Computed values

When a nearest-neighbor Ta_Hf–Y_Hf pair in ZrHfO4 [Pc] (polar orthorhombic phase, Hf and Zr in alternate (001) planes, charge +1, spin 1/2, about C1 symmetry, nucleus: Hf with 7 O at 2.09 to 2.28 Å, 2.12 Å from the atom with the most spin) is calculated with r2SCAN on HSE06 geometries (remark: a lower, rearranged state exists), the Voronoi spin population of the atom is -0.009 electrons.

When an O dangling bond (backed by one Si) near the interface of SiO2 on Si(001) (model 3) (5.3 Å into the amorphous SiO2 from interface 1, total charge 0, reaction: O-H + H′2 → O-H′ + HH′) is calculated with HISS + transition-state theory with a kT/h prefactor (remark: one path at one site in one model; the same calculation in HSE06 missed its lab check), the base-10 logarithm of the zero-point-corrected forward rate in s⁻¹ at 125 °C is -24.7 and the base-10 logarithm of the zero-point-corrected forward rate in s⁻¹ at 400 °C is -9.1.

We ran DFT-HSE06 on a nearest-neighbor Mg_B–Si_B pair in c-BN (ground-state structure at each charge state q) (remark: not checked against measurements) and found that its lowest eigenvalue of the elastic dipole tensor in charge state +1, with the Fermi level at the VBM (positive for lattice expansion) is 37.3 eV, its elastic dipole tensor, middle principal component, q = +1, EF at VBM, positive if the defect expands the lattice is 43.4 eV and its P_max(q = +1, EF = E_VBM), largest eigenvalue of the elastic dipole tensor (positive = expansion) is 44.0 eV.

We ran transition-state theory on PBEsol on a single Ag adatom at a B step (with a triangular microfacet) of Zr(0001) (remark: the same calculation in r2SCAN+rVV10 missed its lab check on barriers; the prefactor is assumed, and may be tenfold off) and found that its rate constant k(25 °C) per path for descent of the step by the exchange mechanism is 780000 s⁻¹, its rate constant k(100 °C) per path for descent of the step by the exchange mechanism is 1.4e+07 s⁻¹, its rate constant k(250 °C) per path for descent of the step by the exchange mechanism is 3.7e+08 s⁻¹ and its rate constant k(400 °C) per path for descent of the step by the exchange mechanism is 2.3e+09 s⁻¹.

We ran DFT-r2SCAN on a nearest-neighbor Al_Ge–N_Ge pair in diamond-cubic Ge [Fd-3m] (ground-state structure at each charge state q) and found that its E(2−/0) - E_VBM is 0.29 eV, its pressure coefficient of ε(0/-2) − EV is 25 meV/GPa and its d[EC − ε(0/-2)]/dP is 21 meV/GPa.

We ran DD-PBE0 on HSE06 geometries on a nearest-neighbor Ca_Al–Y_Al pair in wurtzite AlN (charge +1, spin 1, about Cs symmetry, nucleus: N with 4 Al at 1.85 to 1.90 Å, 2.79 Å from the atom with the most spin, mean of 2 alike) and found that its ¹⁴N Fermi contact hyperfine constant is 1.91 MHz, its ¹⁴N anisotropic hyperfine constant b (A∥ = a + 2b) is 1.81 MHz and its Voronoi spin population of the atom is 0.063 electrons.

When the mean spectrum of 8 random O atoms in a-In–Ga–Zn–O with cation ratio In:Ga:Zn = 3:1:1 (defect-free, melt-quenched sample 7, broadened by 1 eV, energy scale aligned to the experimental peak of ZnO) is calculated with r2SCAN with half a core hole (remark: such values missed their lab check; a learned potential made the glass), the E_onset (O K-edge, σ = 0.25 Mb) is 531.72 eV, the O K-edge XAS centroid (528–548 eV) is 538.71 eV and the X-ray energy at which the O K-edge absorption has its only peak is 534.8 eV.

When the reaction Ta-N + H2 → Ta-H + H-N of one molecule with one Ta-N bond in Ta3N5 (amorphous) (local geometry of one site picked for low-energy transition and final states: 2.2 Å bond from the attacked Ta (6 N ligands) to the leaving N (bound to 3 Ta, angles to the bond 94° and 172°)) is calculated with PBE0-D3(BJ) on r2SCAN+rVV10 geometries (remark: barely checked against measurements; a learned potential made the glass; probably about 0.2 eV too low, to judge by coupled cluster on molecules; the search is unsure in glasses with a metal; the attacked bond doesn't fully break), the ETS (vs. free gas + empty glass) is 0.55 eV and the activation energy relative to the molecule's lowest-energy state next to the bond is 0.29 eV.

When the point defect C_F in CaF2 [Fm-3m] is calculated with DD-RSH-CAM, the q_max (stable charge states) is 5 e and the q_min (lowest stable charge state) is -3 e.

We ran RPBE//r2SCAN+rVV10 on the etch step *SnBr + HBr(g) → *SnBr-Br + H (on 1 O) (HBr splitting its H-Br bond; once the site has reacted with 1 HBr) on pristine rutile SnO2(110) (1.29 nm² surface cell) (remark: not checked against measurements; a higher saddle may lie on the way; sensitive to the slab's thickness; the saddle covers only a later part of the step) and found that its activation barrier relative to the adsorbed reactants is 0.31 eV, its TS energy relative to isolated reactants is 0.58 eV and its overall reaction barrier, taken as the greatest climb from any state to one after it is 0.58 eV.

We ran rev-vdW-DF2 on the dissociation step *W(CH3)2(CH) → *W(CH3)(CH) + *CH3 on the (110) facet of W (remark: an earlier saddle may be higher) and found that its dTS(W-C), breaking bond is 3.03 Å, its magnitude of the imaginary vibrational wavenumber at the saddle point, slab kept rigid is 136 cm^-1, its Q_ads^TS (Bader, net) is -1.24 e and its ZPE(TS) − ZPE(reactant state) is -0.01 eV.

When an O vacancy near the interface of amorphous Al2O3 on monolayer MoS2 (a-Al2O3 side, 4.4 Å from interface 1, site with 3 Al nearest neighbors) is calculated with HISS (remark: one site in one model; one charge is only metastable; not converged with the cell's size; the same calculation in HSE06 missed its lab check), the +1/0 transition energy above the valence-band top of single-layer MoS2 is 2.69 eV.

When Pb on Al's site in Al8SbAs7 [F-43m] (an ordered alloy, on the 16e site with 4 As neighbours at a mean 2.48 Å) is calculated with r2SCAN with HSE06 band edges (remark: spin-orbit coupling matters here, and is left out; this method missed its lab check), the E(0/+) - E_VBM is 1.15 eV and the E_CBM - E(0/+) is 0.51 eV.

We ran binary-encounter-Bethe (BEB) theory on G0W0 levels//ωB97X-D3(BJ) on gaseous Zn(SMe)2 (name: bis(methanethiolato)zinc) (remark: not checked against measurements) and found that its electron energy at which the ionization cross section peaks is 68 eV.

We ran HSE06 on r2SCAN geometries on an O atom (bonded to 4 Zn at 1.90 to 2.10 Å) in amorphous In-Zn oxide (In:Zn = 1:5) (defect-free, quenched sample 6) (remark: such values missed their lab check; a learned potential made the glass) and found that its ¹⁷O C_Q is -1.92 MHz.

When a surface O atom (bonded to H and Zn, and to Ta of the adsorbate; donating an H bond to O; 0.4 Å above the adsorbate-free surface's top heavy atom) beside the adsorbed product of the step O-H* + Ta(NMe2)5 → O-Ta(NMe2)4* + HNMe2 on hydroxylated w-ZnO(0001) with a bridging OH coverage of 5.6 nm⁻² (surface coverage 0.92 nm⁻²) is calculated with HSE06 ΔSCF on r2SCAN+rVV10 geometries (remark: its lab check passed, but had no case like this; the slab has an unscreened polarization field; the slab's own field lowers the top's lines by roughly 0.2 eV against the substrate's; the product may have lower forms), the O 1s BE (vs. E_vac of the adsorbate-free surface, one-point calibration to experiment) is 533.79 eV and the ΔEB(O 1s) relative to the substrate line is 0.67 eV.

We ran transition-state theory on PBEsol on an individual Ag atom on the (100) surface of Mo (remark: the same calculation in r2SCAN+rVV10 missed its lab check on barriers; a lower route may have been missed) and found that its Γ_hop per path in the second easiest direction at 25 °C is 2500 s⁻¹, its Γ_hop per path in the second easiest direction at 100 °C is 150000 s⁻¹, its Γ_hop per path in the second easiest direction at 250 °C is 1.7e+07 s⁻¹ and its Γ_hop per path in the second easiest direction at 400 °C is 2.3e+08 s⁻¹.

When the dissociation of HfF4(C2H4) into HfF3(C2H4) and F in the gas phase is calculated with CCSD(T)//ωB97X-D3(BJ) (remark: not checked against measurements), the dissociation energy at 0 K is 6.22 eV.

We ran ωB97X-D3(BJ) on the gas-phase ligand exchange TiCpCl3 + Zn(C2H5)2 → Ti(C2H5)CpCl2 + Zn(C2H5)Cl and found that its entropy change of the reaction at 298 K and 1 bar is -20.6 J/(mol K) and its ZPE contribution to the enthalpy of reaction is 1.1 kJ/mol.

When the point defect Fe_i in Si2CN4 [Aea2] is calculated with DFT-r2SCAN, the nearest-neighbour Fe–N distance, charge state +2 is 2.12 Å, the nearest-neighbour Fe–N distance, charge state +1 is 2.03 Å, the nearest-neighbour Fe–N distance, charge state 0 is 1.90 Å, the nearest-neighbour Fe–C distance, charge state -1 is 1.99 Å, the nearest-neighbour Fe–C distance, charge state -2 is 1.89 Å and the nearest-neighbour Fe–C distance, charge state -3 is 1.83 Å.

We ran ωB97M-V/SMD//B3LYP-D4 on neutral Si–O bond hydrolysis in SiF3–OSi(OH)3 (SiO2 cluster model) in water (associative reaction in pure water with 6 more waters included explicitly) (remark: this method missed its lab check) and found that its largest free energy barrier at 25 °C measured from the reactants or any preceding minimum is 28.3 kJ/mol and its per-bond log10 TST rate (rate in s⁻¹) in water alone at T = 25 °C is 7.8.

When the surface formed by adsorbing HCl on bare InP(110) at an areal density of 8.2 nm⁻² (1.47 nm² surface cell) is calculated with r2SCAN+rVV10 (remark: a rebuilt layer, which a real surface needn't reach; this method missed its lab check on level shifts), the ΔV_vac relative to the unmodified surface, referenced to the bulk-like potential in the slab interior is 0.16 eV.

When an F atom (bonded to In of the surface; accepting 2 H bonds from O) of reacted HF (split into F (on In) and H (on O)) on hydroxylated (111)-oriented slab of bixbyite In2O3 with 3.4 bridged OH groups per nm² (surface coverage 0.56 nm⁻²) is calculated with r2SCAN+rVV10 (remark: other products may be lower), the distance from adsorbate F to the bonded surface In atom is 2.06 Å, the closest H···acceptor contact distance in hydrogen bonds received from O–H groups is 1.85 Å and the vertical offset Δz from the highest non-H atom of the pre-adsorption surface is 0.4 Å.

When initially bare Si(111), with adatoms and rest atoms (2×2), after adsorbing 7.8 HCl per nm² (1.53 nm² cell) is calculated with r2SCAN+rVV10 (remark: a rebuilt layer, which a real surface needn't reach), the mean atoms-in-molecules (AIM) charge by Bader partitioning for added H with Si coordination number 1 is -0.65 e and the mean bonded H-Si interatomic distance, added H attached to 1 Si is 1.484 Å.

When C on O's site with added H near the interface of amorphous HfO2 on amorphous InGa3Zn2O8 (6.8 Å into the amorphous InGa3Zn2O8 from interface 2) is calculated with DFT-HSE06 (remark: one site in one model), the net magnetic moment (spin only) in charge state -1 is 0.00 μ_B.

We ran ωB97M-V/SMD//B3LYP-D4 on the aqueous cleavage of the Si-O bond of Si(OH)2-O in the ring Si(OH)2O(SiH2O)3 (a cluster model of SiO2) by HF with HCl (3 additional explicit water molecules, 1 M preassociated etchant, associative pathway) (remark: this method missed its lab check) and found that its third-intermediate (adduct) electronic energy relative to the reactants at infinite separation is -42.0 kJ/mol, its electronic energy of the fourth transition state (Si–O bond breaking) with respect to the isolated reactants is -39.5 kJ/mol and its relative electronic energy of the product complex (separated reactants set to zero) is -66.0 kJ/mol.

When the reaction Ni(acac)2* → Ni(CH3C(O)CHC(CH2)O)(acac)* + H* on Ni/Si-terminated NiSi(111) precovered with 2.6 N(CH3)2 per nm² (1.54 nm² cell, acac: acetylacetonate) is calculated with RPBE//rev-vdW-DF2 (remark: the layer rearranges into a higher form than its reference, and a lower one may exist; an adsorbed state may be short-lived; a lower path, on which other bonds change too, may exist; only an estimate, as no saddle converged; the reactant is unbound in this method, so this means little), the activation energy (Ea) relative to the adsorbed reactant state is 1.75 eV.

We ran DFT-r2SCAN on the V_Ti–S complex in Ti2N [P4_2/mnm] (sulfur with 5 Ti and 4 N in its coordination shell) and found that its q_Bader(S) is -1.29 e and its S Bader volume is 18.8 Å³.

We ran LAK on r2SCAN geometries on an O atom (bonded to 1 In and 3 Zn; 3.92 Å from the defect) at interstitial H (charge -1; as a hydroxyl; nearest metals Zn at 2.3 Å, In at 2.4 Å, Zn at 2.5 Å, Zn at 2.6 Å and In at 3.1 Å) in indium zinc oxide (amorphous, 1 In per 2 Zn) (remark: such values missed their lab check; a learned potential made the glass; it may ionize in a larger cell; metals trap two of the electrons, and in HSE06 such forms are almost never as stable as charge +1; includes a lasting rearrangement of the glass; the sign means little, as η is near 1) and found that its ¹⁷O C_Q is 2.91 MHz.

When the gas-phase adduct of RhF6 with PH3 preceding protonolysis to Rh(PH2)F5 and HF (S = 3/2) is calculated with PBE0-D3(BJ)//ωB97X-D3(BJ) (remark: not checked against measurements), the H − H(separated reactants) at 298 K is -135.7 kJ/mol.

When the etch step (*Ge)(*GeCl)(*Si)SiCl → (*Ge)(*Si)SiCl2 + *Ge (Cl moving from its neighbour; once the site has reacted with 1 Cl2) on bare Si0.5Ge0.5(100), with buckled dimers (p(2×2)) (1.22 nm² cell) is calculated with rev-vdW-DF2//r2SCAN+rVV10 (remark: r2SCAN+rVV10 missed its lab check on barriers; one random arrangement of the alloy), the activation energy barrier is 1.05 eV and the reverse activation barrier is 0.13 eV.

When H2(ads) → 2 H(ads) on Cp-covered Ir(211) (2.2 Cp nm⁻²) (surface cell area 1.82 nm²) is calculated with optB88-vdW//rev-vdW-DF2 (remark: the same calculation in rev-vdW-DF2 missed its lab check on clean surfaces' barriers; the saddle is mainly another motion than the bond's breaking; the clean surface's value is doubtful; the clean surface's cell may differ in width), the change in apparent activation energy relative to the clean surface, both measured from the gas phase is -0.09 eV.